Calculated properties

Formula & Symmetry & Case & Method & Electronic density of states near the Fermi level (within about 0.4 eV) [states/eV per atom] \\
\hline
PdZn3 & I4/mmm, no. 139 & neutral missing Pd atom, simulation box of 36 atoms & HSE06 hybrid DFT & 0.203 \\